{"compound": "O4SbV", "space_group": "I4_1/a, No. 88", "method": "GGA-PBEsol", "electron effective mass [m0]": 0.86}
{"compound": "Zr5GaSn2", "space_group": "C2/c", "system": "neutral Zr-on-Sn antisite, 32-atom cell, from the pure elements", "method": "PET-OMat-S (machine-learned potential)", "ΔE_f [eV]": 2.0}
{"compound": "Pd3Au2Al", "space_group": "Cmmm", "method": "HSE", "remark": "doubtful: it includes the strain energy of another functional's geometry", "heat of formation [eV/atom]": -0.6}
{"compound": "HfPV2", "space_group": "Cmcm, No. 63", "method": "r²SCAN", "volume [Å^3/atom]": 15}